When HfNiPd in #107 is calculated with r2SCAN meta-GGA, the calculated SOC-corrected band gap is 0.00 eV.
When Y3SnCN in P-3m1 is calculated with r2SCAN with spin–orbit coupling, the C orbital moment for magnetization along the c axis is -0.003 μ_B and the orbital contribution to the C magnetic moment with spins oriented along the a axis is 0.000 μ_B.